We ran transition-state theory on r2SCAN+rVV10 on the reaction In-O + NH3 → In-NH2 + H-O of one molecule with one In-O bond in InGaZnO$_4$ in the amorphous state (attack at the In of one InO6 unit, on a typical 2.14 Å bond whose leaving O is linked to 1 Ga and 2 In at 120° and 131° to it) (remark: not checked against measurements; a learned potential made the glass; other bonds change too; the search is unsure in glasses with a metal; rough, as the saddle's unstable mode wasn't resolved; no tunnelling or back reaction) and found that its log10 of the rate constant in s⁻¹ (once the molecule is beside the bond, 400 °C) is 10.3, its log10 of the rate per bond in s⁻¹ (in equilibrium with the gas at 1 bar, 400 °C) is -11.6, its log10 of the rate constant in s⁻¹ (once the molecule is beside the bond, 900 °C) is 11.4 and its log10 of the rate per bond in s⁻¹ (in equilibrium with the gas at 1 bar, 900 °C) is -4.8. When the reaction Si-H + NH3 → Si-NH2 + H2 of one molecule with one Si-H bond in silicon-rich amorphous SiN:H containing 13 at.% hydrogen (modeled as Si$_{52}$N$_{56}$H$_{16}$) (at one 1.49 Å bond picked for a low product, with the attacked Si bonded to 1 H, 2 N and 1 Si, and the leaving H to 1 Si) is calculated with transition-state theory on r2SCAN+rVV10 (remark: not checked against measurements; the glass is a bond-switching model; may be several orders of magnitude too high; no tunnelling or back reaction), the log10 of the rate constant in s⁻¹ (once the molecule is beside the bond, 25 °C) is -6.2 and the log10 of the rate per bond in s⁻¹ (in equilibrium with the gas at 1 bar, 25 °C) is -6.7. We ran RPBE + harmonic transition-state theory on rescaled rev-vdW-DF2 geometries and vibrations on inward migration of F at the mixed Ru/Si-terminated (110) surface of CsCl-type RuSi (initial state: most stable surface site, final state: most stable subsurface site down to 2.15 Å, moving atom: the most weakly adsorbed of 7 F per cell (9.6 nm⁻²), others remain adsorbed) (remark: not checked against measurements; metastable, as a structure with another adatom moved lies lower; the saddle leads to a state with a displaced host atom) and found that its log10 of the rate constant in s⁻¹ (200 °C) is -28.3, its log10 of the rate constant in s⁻¹ (300 °C) is -21.1 and its log10 of the rate constant in s⁻¹ (400 °C) is -16.1. We ran transition-state theory on r2SCAN+rVV10 on the reaction Si-O + H2S → Si-SH + H-O of one molecule with one Si-O bond in amorphous SiOCN with 11% H (modelled as Si40O40N18C10H14) (at one 1.61 Å bond picked as typical, with the attacked Si bonded to 2 O, 1 N and 1 C, and the leaving O to 2 Si at an angle of 152° to the bond) (remark: not checked against measurements; the glass is a bond-switching model; may be several orders of magnitude too high; the attacked bond doesn't fully break; no tunnelling or back reaction) and found that its log10 of the rate constant in s⁻¹ (once the molecule is beside the bond, 25 °C) is -20.6 and its log10 of the rate per bond in s⁻¹ (in equilibrium with the gas at 1 bar, 25 °C) is -37.6. When inward diffusion of N at the Al-terminated Al3Ta(110) surface (the most weakly bound atom of an adsorbed layer of 4.3 N atoms/nm² (3 per cell), with the others left on the surface, from its most stable site on the surface to that up to 2.15 Å deep) is calculated with BEEF-vdW + harmonic transition-state theory on rescaled rev-vdW-DF2 geometries and vibrations (remark: not checked against measurements), the log10 of the rate constant in s⁻¹ (200 °C) is 1.0, the log10 of the rate constant in s⁻¹ (300 °C) is 3.1 and the log10 of the rate constant in s⁻¹ (400 °C) is 4.6. We ran rev-vdW-DF2 + harmonic transition-state theory on near-surface diffusion of atomic F into the Ru(0001) slab (the most weakly bound atom of an adsorbed layer of 5.2 F atoms/nm² (3 per cell), with the others left on the surface, from its most stable site on the surface to that 2.15 to 4.3 Å deep) (remark: not checked against measurements; the saddle leads to a state with a displaced host atom; the saddle leads to a state with another adatom moved) and found that its log10 of the rate constant in s⁻¹ (200 °C) is -71.8, its log10 of the rate constant in s⁻¹ (300 °C) is -57.3 and its log10 of the rate constant in s⁻¹ (400 °C) is -47.1. When the reaction Ga-O + H2 → Ga-H + H-O of one molecule with one Ga-O bond in Ga$_2$O$_3$ in the amorphous state (representative scissile bond of 1.84 Å, attacked Ga center 5-fold coordinated by O, departing O 3-fold by Ga, angled 99° and 129° from that bond) is calculated with transition-state theory on r2SCAN+rVV10 (remark: not checked against measurements; a learned potential made the glass; other bonds change too; may be several orders of magnitude too high; the search is unsure in glasses with a metal; reducing the cations instead may be far more favourable; the attacked bond doesn't fully break; no tunnelling or back reaction), the log10 of the rate constant in s⁻¹ (once the molecule is beside the bond, 25 °C) is -23.1 and the log10 of the rate per bond in s⁻¹ (in equilibrium with the gas at 1 bar, 25 °C) is -30.1. We ran BEEF-vdW + harmonic transition-state theory on rescaled rev-vdW-DF2 geometries and vibrations on subsurface B migration toward the (111) surface of Mo (boron at 1.9 atoms per nm², moving from its lowest energy minimum at depths of 2.15 to 4.3 Å to its lowest at depths up to 2.15 Å) (remark: not checked against measurements) and found that its log10 of the rate constant in s⁻¹ (200 °C) is -2.6, its log10 of the rate constant in s⁻¹ (300 °C) is 0.2 and its log10 of the rate constant in s⁻¹ (400 °C) is 2.1. We ran rev-vdW-DF2 + harmonic transition-state theory on outward diffusion of H at the Al-terminated Al3Ti(110) surface (the most weakly bound atom of an adsorbed layer of 10.0 H atoms/nm² (7 per cell), with the others left on the surface, from its most stable site 2.15 to 5 Å deep to that up to 2.15 Å deep, no tunneling) (remark: not checked against measurements) and found that its log10 of the rate constant in s⁻¹ (200 °C) is 2.8, its log10 of the rate constant in s⁻¹ (300 °C) is 4.6 and its log10 of the rate constant in s⁻¹ (400 °C) is 5.9. When inward diffusion of O at the Si-terminated NbSi2(10-12) surface (the most weakly bound atom of an adsorbed layer of 9.8 O atoms/nm² (10 per cell), with the others left on the surface, from its most stable site on the surface to that up to 2.15 Å deep) is calculated with BEEF-vdW + harmonic transition-state theory on rescaled rev-vdW-DF2 geometries and vibrations (remark: not checked against measurements; the layer reconstructs the surface, and other reconstructions may be lower; metastable, as a structure with one of the layer's atoms under the surface lies lower; the saddle leads to a state with another adatom moved), the log10 of the rate constant in s⁻¹ (200 °C) is -9.7, the log10 of the rate constant in s⁻¹ (300 °C) is -5.7 and the log10 of the rate constant in s⁻¹ (400 °C) is -2.9. We ran BEEF-vdW + harmonic transition-state theory on rescaled rev-vdW-DF2 geometries and vibrations on inward diffusion of Si at the Al-terminated (110) surface of the γ phase of TiAl (indices of the four-atom cell, 1.5 Si atoms/nm², from its most stable site on the surface to that up to 2.15 Å deep) (remark: not checked against measurements; metastable, as a structure with a displaced host atom lies lower; a whole plane shifted sideways, so it may depend on the slab's size; a lower route may have been missed; rough, as the saddle is mainly a motion of other atoms; the saddle leads to a state with a displaced host atom) and found that its log10 of the rate constant in s⁻¹ (200 °C) is -9.0, its log10 of the rate constant in s⁻¹ (300 °C) is -5.4 and its log10 of the rate constant in s⁻¹ (400 °C) is -2.8. When inward diffusion of Cl at the Mo/Si-terminated tetragonal MoSi2(110) surface (1.9 Cl atoms/nm², from its most stable site on the surface to that 2.15 to 4.3 Å deep) is calculated with BEEF-vdW + harmonic transition-state theory on rescaled rev-vdW-DF2 geometries and vibrations (remark: not checked against measurements; a lower route may have been missed; the saddle leads to a state with a displaced host atom), the log10 of the rate constant in s⁻¹ (200 °C) is -94.6, the log10 of the rate constant in s⁻¹ (300 °C) is -76.1 and the log10 of the rate constant in s⁻¹ (400 °C) is -63.1. We ran transition-state theory on r2SCAN+rVV10 on the reaction Si-O + NH3 → Si-NH2 + H-O of one molecule with one Si-O bond in CaMgSi$_2$O$_6$ in the amorphous state (one typical bond, r(Si–O) = 1.68 Å, CN(attacked Si) = 4 O, CN(leaving O) = 2 Si + 1 Ca, θ at O = 89°, 124° relative to the bond) (remark: not checked against measurements; a learned potential made the glass; other bonds change too; the search is unsure in glasses with a metal; the highest of 2 saddles; includes the molecule's move from another atom, where it may react more easily; rough, as the saddle's unstable mode wasn't resolved; no tunnelling or back reaction) and found that its log10 of the rate constant in s⁻¹ (once the molecule is beside the bond, 400 °C) is 8.6 and its log10 of the rate constant in s⁻¹ (once the molecule is beside the bond, 900 °C) is 10.3. When outward diffusion of H at the N-terminated ε-TaN(10-11) surface (the most weakly bound atom of an adsorbed layer of 9.5 H atoms/nm² (8 per cell), with the others left on the surface, from its most stable site 2.15 to 4.3 Å deep to that up to 2.15 Å deep, no tunneling) is calculated with BEEF-vdW + harmonic transition-state theory on rescaled rev-vdW-DF2 geometries and vibrations (remark: not checked against measurements), the log10 of the rate constant in s⁻¹ (200 °C) is -9.4, the log10 of the rate constant in s⁻¹ (300 °C) is -5.4 and the log10 of the rate constant in s⁻¹ (400 °C) is -2.6. We ran r2SCAN+rVV10 + harmonic transition-state theory on rescaled rev-vdW-DF2 geometries and vibrations on inward diffusion of Si at the Ir(111) surface (1.7 Si atoms/nm², from its most stable site on the surface to that 2.15 to 4.3 Å deep) (remark: not checked against measurements; the saddle leads to a state with a displaced host atom) and found that its log10 of the rate constant in s⁻¹ (200 °C) is -39.9, its log10 of the rate constant in s⁻¹ (300 °C) is -30.8 and its log10 of the rate constant in s⁻¹ (400 °C) is -24.4. We ran r2SCAN+rVV10 + harmonic transition-state theory on rescaled rev-vdW-DF2 geometries and vibrations on inward migration of N at the Si-terminated t-WSi$_2$(112) surface (initial state: most stable surface site, final state: most stable subsurface site down to 2.15 Å, moving atom: the most weakly adsorbed of 4 N per cell (4.8 nm⁻²), others remain adsorbed) (remark: not checked against measurements; the saddle leads to a state with a displaced host atom) and found that its log10 of the rate constant in s⁻¹ (200 °C) is -8.8, its log10 of the rate constant in s⁻¹ (300 °C) is -5.0 and its log10 of the rate constant in s⁻¹ (400 °C) is -2.3. When the reaction Si-Si + CH3OH → Si-OCH3 + H-Si of one molecule with one Si-Si bond in a-Si:H with 10 at.% H (H$_{12}$Si$_{108}$ model) (at one 2.45 Å bond picked for a low transition state, with the attacked Si bonded to 1 H and 3 Si, and the leaving Si to 4 Si at angles of 109°, 119° and 122° to the bond) is calculated with transition-state theory on r2SCAN+rVV10 (remark: not checked against measurements; a learned potential made the glass; may be several orders of magnitude too high; no tunnelling or back reaction), the log10 of the rate constant in s⁻¹ (once the molecule is beside the bond, 25 °C) is -7.1. When the reaction Si-O + CH3OH → Si-OCH3 + H-O of one molecule with one Si-O bond in La$_2$Si$_2$O$_7$ in the amorphous state (one bond chosen as representative, 1.66 Å long, coordination 4 O at the attacked Si and 2 Si at the leaving O, angle at that O 118°) is calculated with transition-state theory on r2SCAN+rVV10 (remark: not checked against measurements; a learned potential made the glass; other bonds change too; the search is unsure in glasses with a metal; includes the molecule's move from another atom, where it may react more easily; no tunnelling or back reaction), the log10 of the rate constant in s⁻¹ (once the molecule is beside the bond, 400 °C) is 4.3 and the log10 of the rate constant in s⁻¹ (once the molecule is beside the bond, 900 °C) is 8.0. When subsurface P migration toward the (110) surface of Nb (1.6 P atoms/nm² coverage, out of the favoured site 2.15 to 4.3 Å below the surface into the favoured surface site) is calculated with rev-vdW-DF2 + harmonic transition-state theory (remark: not checked against measurements), the log10 of the rate constant in s⁻¹ (200 °C) is -2.7, the log10 of the rate constant in s⁻¹ (300 °C) is 0.0 and the log10 of the rate constant in s⁻¹ (400 °C) is 1.9. We ran BEEF-vdW + harmonic transition-state theory on rescaled rev-vdW-DF2 geometries and vibrations on inward diffusion of N at the Sc-terminated ScSi(010) surface (axes c < a < b, the most weakly bound atom of an adsorbed layer of 10.3 N atoms/nm² (6 per cell), with the others left on the surface, from its most stable site up to 2.15 Å deep to that 2.15 to 4.3 Å deep) (remark: not checked against measurements) and found that its log10 of the rate constant in s⁻¹ (200 °C) is -0.6, its log10 of the rate constant in s⁻¹ (300 °C) is 1.8 and its log10 of the rate constant in s⁻¹ (400 °C) is 3.5. We ran transition-state theory on r2SCAN+rVV10 on the reaction Si-O + HCl → Si-Cl + H-O of one molecule with one Si-O bond in amorphous Al2SiO5 (at one 1.57 Å bond picked for a low transition state, with the attacked Si bonded to 4 O, and the leaving O to 1 Si and 1 Al at an angle of 134° to the bond) (remark: not checked against measurements; a learned potential made the glass; other bonds change too; may be several orders of magnitude too high; the search is unsure in glasses with a metal; the attacked bond doesn't fully break; no tunnelling or back reaction) and found that its log10 of the rate constant in s⁻¹ (once the molecule is beside the bond, 25 °C) is 1.4. When S ingress at the Si-terminated (111) face of TiSi$_2$ (C54) (axes a < b < c, 1.5 S atoms/nm², from the most stable surface site to the most stable site at most 2.15 Å below the surface) is calculated with BEEF-vdW + harmonic transition-state theory on rescaled rev-vdW-DF2 geometries and vibrations (remark: not checked against measurements; the clean surface is partly reconstructed; the saddle leads to a state with a displaced host atom), the log10 of the rate constant in s⁻¹ (200 °C) is -26.7, the log10 of the rate constant in s⁻¹ (300 °C) is -19.9 and the log10 of the rate constant in s⁻¹ (400 °C) is -15.1. When bulkward diffusion of N at Co(0001) (ferromagnetic) (initial state: most stable surface site, final state: most stable subsurface site down to 2.15 Å, moving atom: the most weakly adsorbed of 2 N per cell (4.2 nm⁻²), others remain adsorbed) is calculated with BEEF-vdW + harmonic transition-state theory on rescaled rev-vdW-DF2 geometries and vibrations (remark: not checked against measurements; a lower route may have been missed), the log10 of the rate constant in s⁻¹ (200 °C) is -2.4, the log10 of the rate constant in s⁻¹ (300 °C) is 0.3 and the log10 of the rate constant in s⁻¹ (400 °C) is 2.1. We ran transition-state theory on r2SCAN+rVV10 on the reaction Si-N + HBr → Si-Br + H-N of one molecule with one Si-N bond in amorphous Hf2Si2O5N2 (at one 1.75 Å bond picked for a low transition state and as typical, with the attacked Si bonded to 2 O and 2 N, and the leaving N to 3 Si at angles of 110° and 120° to the bond) (remark: not checked against measurements; a learned potential made the glass; other bonds change too; may be several orders of magnitude too high; the search is unsure in glasses with a metal; includes the molecule's move from another atom, where it may react more easily; the attacked bond doesn't fully break; a higher saddle may lie on the way; no tunnelling or back reaction) and found that its log10 of the rate constant in s⁻¹ (once the molecule is beside the bond, 25 °C) is 7.1.